Calculated properties

elemental iodine (space group P2/c, monoclinic) (-1% biaxial strain in the (001) plane) was studied in rVV10, where its lattice constant a equals 4.397 Å, its lattice constant b equals 4.668 Å, its lattice constant c equals 9.010 Å, its density equals 5.021 g/cm³, its mean distance to the nearest neighbour equals 3.005 Å and its shortest distance from I to its first shell of neighbours equals 3.005 Å. Measurements on unstrained I (orthorhombic, Cmce) find a density of 4.94 g/cm³ (293 K).